First-principles data

Crystal, Space group, Case, Functional, Remark, Result
"fluorinated bixbyite In2O3(111), with 3.4 bridging F per nm²", -, "recoil ejection of InF from the surface, kick along the outward normal to the group InF as a whole with ligands that it shared with its neighbours, which has 3 In-O, 2 In-F and 2 F-In bonds to the surface and whose In lies 1.50 Å below the highest atom, 1.78 nm² cell at 0 K, one trajectory after a recoil of 12.94 eV, the departing fragment being the kicked atoms with any ligands that hung on them, less any that have broken away", r2SCAN molecular dynamics, -, spin moment integrated in the departing fragment's atomic spheres at 139.3 fs 0.00 Bohr magnetons; spin moment integrated in the departing fragment's atomic spheres at 178.28 fs 0.00 Bohr magnetons; spin moment integrated in the departing fragment's atomic spheres at 226.28 fs 0.00 Bohr magnetons; spin moment integrated in the departing fragment's atomic spheres at 289.28 fs 0.00 Bohr magnetons
Ni₂Al₃, P3̄m1, "vacancy-mediated cadmium diffusion, Al-site substitutional–vacancy pair, vacancy also on the Al site", r²SCAN, this method missed its lab check; an upper bound, extrinsic diffusion activation energy (fixed vacancy concentration) 0.76 eV
"O₃* on PF₃-precovered Ir(111), 2.9 PF₃ nm⁻²", -, 1.03 nm² surface supercell, optB88-vdW//rev-vdW-DF2, "the same calculation in rev-vdW-DF2 missed its lab check on clean surfaces; a stray imaginary mode, so a lower structure may lie near; an adsorbed state may be short-lived; it may split as it lands", adsorption energy E_ads (negative = bound) -2.78 eV; shift in adsorption energy vs. the clean surface (positive if weaker) -0.05 eV
amorphous oxide of In and Zn in the atomic ratio 5:1, -, "In atom (bonded to 5 O; 3.92 Å from the defect) at interstitial H (charge -1; as a hydroxyl; nearest metals In at 2.5 Å, In at 2.5 Å, In at 2.6 Å, In at 2.9 Å and In at 2.9 Å)", r²SCAN, "such values missed their lab check, which had only other elements; a learned potential made the glass; the structure isn't a minimum in HSE06; it may ionize in a larger cell; metals trap two of the electrons, and in HSE06 such forms are almost never as stable as charge +1; includes a lasting rearrangement of the glass", quadrupole coupling constant C_Q of ¹¹⁵In 163 MHz; asymmetry parameter η of the electric field gradient tensor 0.87
α-quartz SiO₂, P3₂21, "complex formed by zirconium on the silicon site and tin on the silicon site (ZrSi–SnSi), charge +1, spin 1/2, about C1 symmetry, nucleus: O with 1 Si at 1.62 Å and 1 Zr at 1.93 Å, 2.57 Å from the atom with the most spin", HSE06, -, ¹⁷O hyperfine coupling (A_xx + A_yy + A_zz)/3 -13.1 MHz; ¹⁷O dipolar hyperfine coupling T (A∥ = a_iso + 2T) -6.90 MHz; ¹⁷O quadrupole coupling constant -2.74 MHz; η_Q 0.15; integrated spin magnetization in the atom's Voronoi volume 0.037 electrons; s-orbital spin population in the atom's PAW sphere 0.002 electrons
amorphous GaF3, -, "ligand transfer F* + Hacac → acac* + HF, which hands acac to a top Ga atom (originally bonded to 5 F), 1.39 nm² cell", RPBE//r2SCAN+rVV10, r2SCAN+rVV10 missed its lab check on barriers; a lower path may exist; one site of one small amorphous model; other bonds change too; the product has a lower form, overall barrier including desorption (largest rise from any state to a later one) 0.89 eV
orthorhombic Hf₀.₅Zr₀.₅O₂ film between (001)-oriented tungsten electrodes, -, O atom (bonded to 1 Hf at 2.04 Å and 2 Zr at 2.15 to 2.16 Å; 3.3 Å from the defect's centre; 3.6 Å into the orthorhombic Hf0.5Zr0.5O2 from the electrode's outer plane that the polarization points towards) at an O vacancy (2.0 Å into the orthorhombic Hf0.5Zr0.5O2 from the electrode's outer plane that the polarization points towards) in a stack, r2SCAN ΔSCF, atoms' shifts narrowly missed their lab check; one small model of the interface; the shift's zero is unsure by a few tenths of an eV, O 1s core-level binding-energy shift relative to the mean line 3 to 5.5 Å from the metal in the defect-free orthorhombic Hf₀.₅Zr₀.₅O₂ -0.34 eV
(0001̄) face of 4H-SiC with one hydrogen atom bonded to every surface carbon atom, -, "etch step (*Si)CH3 + H(g) → *Si• + CH4(g) (H• breaking the last C-Si back bond, from the C side; once the site has reacted with 2 H2), 0.98 nm² supercell", transition-state theory on r2SCAN+rVV10, this method missed its lab check on barriers; a lower path may exist; on the hexagonally stacked one of this polytype's two terraces; semilocal DFT tends to lower or remove radicals' barriers, log10 of the reaction rate per free site in s⁻¹ from the gas phase at 1 Torr and 25 °C 2.1; log10 of the reaction rate per free site in s⁻¹ from the gas phase at 1 Torr and 250 °C 3.5; log10 of the reaction rate per free site in s⁻¹ from the gas phase at 1 Torr and 600 °C 4.3
amorphous Ga-Zn oxide (Ga:Zn = 5:1), -, "O atom (bonded to 2 Ga and 1 Zn at 1.84 to 1.94 Å), defect-free, quenched sample 5", r2SCAN with semicore states, such values missed their lab check; a learned potential made the glass, C_Q (e²qQ/h) of ¹⁷O 5.64 MHz
clean SrO-terminated tetragonal SrTiO₃(001) surface after substitution of 0.8 O nm⁻² by 2 Br each, -, "reaction O(surface) + Br2(g) → 2 Br(surface) + 1/2 O2(g), surface unit cell of 1.21 nm²", HSE06//r2SCAN+rVV10, not checked against measurements, "avg. reaction energy, zero to current coverage -2.31 eV"
gas-phase reaction between SiBr₄ and SiF₂ yielding the insertion product SiBr₃SiBrF₂, -, -, PBE0-D3(BJ)//ωB97X-D3(BJ), the same calculation in ωB97M-V missed its lab check on activation energies, enthalpy of the singlet transition state relative to the separated reactants at 298 K 38.4 kJ mol⁻¹
bcc Ta, -, substitutional sulfur impurity (STa), r²SCAN, the same calculation in PBEsol missed its lab check, "P_min, lowest principal value of the elastic dipole tensor P_ij (P > 0 for expansion) -2.1 eV; intermediate eigenvalue of the elastic dipole tensor (positive for lattice expansion) -2.1 eV; maximum eigenvalue of the elastic dipole tensor P_ij (positive = expansive) -0.4 eV"
monoclinic ZrO₂, -, "complex formed by titanium on the zirconium site and calcium on the zirconium site (TiZr–CaZr), net charge -2 e", r²SCAN, such values missed their lab check, initial-state ΔBE(O 1s) vs. defect-free crystal (single atom at r = 3.1 Å from defect center) -0.73 eV; initial-state ΔBE(O 1s) vs. defect-free crystal (single atom at r = 3.2 Å from defect center) -0.34 eV; initial-state ΔBE(O 1s) vs. defect-free crystal (single atom at r = 3.3 Å from defect center) -0.83 eV; initial-state ΔBE(O 1s) vs. defect-free crystal (single atom at r = 3.6 Å from defect center) -0.30 eV; initial-state ΔBE(O 1s) vs. defect-free crystal (single atom at r = 3.9 Å from defect center) -0.68 eV; initial-state ΔBE(O 1s) vs. defect-free crystal (single atom at r = 4.1 Å from defect center) -0.34 eV
alpha-Ga2O3, R-3c, interstitial Mn, HSE06, -, distance between Mn and its nearest neighbor O in the +4 charge state 1.87 Å; distance between Mn and its nearest neighbor O in the +3 charge state 1.90 Å; distance between Mn and its nearest neighbor O in the +2 charge state 2.07 Å; distance between Mn and its nearest neighbor O in the +1 charge state 2.05 Å
a bilayer of ZrSSe (S-Zr-Se from the bottom) on ZrSSe (Se-Zr-S from the bottom) in AcB CbA stacking, -, "sites lettered from the bottom, anions in capitals", rev-vdW-DF2, not checked against measurements, computed energy gap 0.45 eV
cubic GaP, -, "complex formed by an interstitial hydrogen atom and magnesium on the gallium site (Hᵢ–Mg_{Ga}), charge 0, atom: Mg with 1 H at 1.94 Å and 3 P at 2.39 to 2.42 Å, part of the defect", HSE06 ΔSCF on r2SCAN geometries, "such values missed their lab check, which had only other elements; one k-point can split like atoms by about 0.3 eV; the frozen core may make Mg's shifts 10 to 20% too large", ΔE_B(Mg 2p) relative to Mg_Ga (q = -1) 0.99 eV
monoclinic HfO₂, -, "complex formed by an interstitial copper atom and silicon on the hafnium site (Cuᵢ–Si_{Hf}), charge +2, spin 1/2, about C1 symmetry, nucleus: Hf with 7 O at 2.08 to 2.21 Å and 1 Cu at 2.74 Å, 2.74 Å from the atom with the most spin", r2SCAN on HSE06 geometries, -, integrated spin magnetization in the atom's Voronoi volume -0.005 electrons
Nb₂O₅ (amorphous), -, "one N2 molecule, at one cell's bottleneck, in a ring of 5 Nb and 5 O atoms, centred 1.98 Å from the nearest atom of the undisturbed glass, closest contact N to O 2.29 Å", transition-state theory on r2SCAN+rVV10, not checked against measurements; a learned potential made the glass; bonds of the glass change; uncertain by an order of magnitude or more; a real film may be far more permeable, "log10(P in mol/m/s/Pa) for the given cell, dilute-gas regime, 25 °C -60.7; log10(P in mol/m/s/Pa) for the given cell, dilute-gas regime, 200 °C -44.1; log10(P in mol/m/s/Pa) for the given cell, dilute-gas regime, 400 °C -35.6"
"amorphous Si₂N₂O with surface concentrations [NH₂] = 1.7 nm⁻², [OH] = 3.4 nm⁻² and [NH] = 3.4 nm⁻²", -, "etch step (*N)(*O)2SiF + HF(g) + HF(g) → (*N)(*O)SiF2 + *OH + HF(g) (HF breaking the Si-O back bond, with a second HF as the proton's relay), initial d(Si–F) = 1.59 Å, d(Si–O) = 1.62 and 1.62 Å, d(Si–N) = 1.70 Å at the reacting Si, cleaved bond 1.62 Å, cell area 1.18 nm²", r2SCAN+rVV10, "its edge-sharing tetrahedra may be unusually reactive; one patch of a glass that a learned potential made; one site of one small amorphous model; the surface is metastable, as it has a lower form", "computed electronic band gap of the thin slab model at the end of the step, including surface states, with any evolved gas removed 4.52 eV"
amorphous InGaZnO4, -, O atom (of those within 4 Å) whose 1s level changes most at an O vacancy (charge +2), r2SCAN with half a core hole, such values missed their lab check; a learned potential made the glass; some sites include a lasting rearrangement of the glass, "onset energy E_onset of the O K absorption edge at 0.25 Mb (average of the 11 sites with a first coordination shell of 1 In, 1 Ga and 2 Zn, 1 eV broadening, calibrated against the measured ZnO peak) 532.09 eV; spectral center of mass of the oxygen K-edge XAS within 528–548 eV, after 1 eV broadening and alignment to the measured ZnO peak, mean over 71 sites 538.68 eV; centre of gravity of the oxygen K-edge X-ray absorption from 528 to 548 eV, with 1 eV broadening and the energy scale set by the measured ZnO peak, smallest of 71 site values 538.05 eV; spectral centre of mass of the O K-edge absorption (528 to 548 eV, 1 eV smearing, calibrated using the measured peak of ZnO, maximum among 71 sites) 539.49 eV; 1-sigma spread of the intensity-weighted mean energy of the O K-edge absorption over 71 sites 0.31 eV"
w-AlN, -, "complex formed by a nitrogen-site vacancy and gallium on the aluminum site (VN–GaAl), overall spin moment 0 μB when the defect charge is -1, 1 μB when it is -2, metastable arrangement when it is -1", DD-r2SCAN, -, offset ΔQ of the potential energy curve minima for charge states -1 and -2 2.50 amu^½ Å; peak atomic displacement for the -1/-2 charge-state pair 0.21 Å
cleavage of Si₂Cl₆* into SiCl₂SiCl₃* and Cl* on CoSi(100) with Co/Si termination and 1.9 preadsorbed Cp per nm², -, 1.56 nm² surface supercell, harmonic transition-state theory on optB88-vdW//rev-vdW-DF2, "the same calculation in rev-vdW-DF2 missed its lab check on clean surfaces' barriers; may be too fast, as any rise to the separated fragments isn't counted", "log10 k_fwd (s⁻¹) at 200 °C 12.1; log10 k_fwd (s⁻¹) at 300 °C 12.2; log10 k_fwd (s⁻¹) at 400 °C 12.3; log10 of the probability of reaction per impinging gas molecule at 300 °C, provided the layer does not block it 0.0"
cleavage of SiH₃CH₃* into SiH₂CH₃* and H* on NiSi(111) with Ni/Si termination and 1.9 preadsorbed Cp per nm², -, 1.54 nm² surface supercell, rev-vdW-DF2, this method missed its lab check on clean surfaces' barriers; an adsorbed state may be short-lived, energy barrier for the surface reaction from the adsorbed initial state 0.23 eV
"parallel bilayer of ZnBr₂ in the CdI₂ structure on SnSe₂, stacking AbC–AbC", -, "sites labeled bottom to top, uppercase for anions and lowercase for cations, strained to the same lattice parameter", HSE06 on r2SCAN+rVV10 geometries, not checked against measurements, VB maximum at 0.24 of the Γ-to-M segment (upper vacuum level set to zero) -6.366 eV; layer 1 contribution to the VBM (layers counted from the bottom) 100 %; layer 2 contribution to the VBM (layers counted from the bottom) 0.00 %; M-valley conduction band edge E_c relative to the vacuum level on the upper side -4.922 eV; CBM weight on layer 1 from the bottom 98 %; CBM weight on layer 2 from the bottom 2 %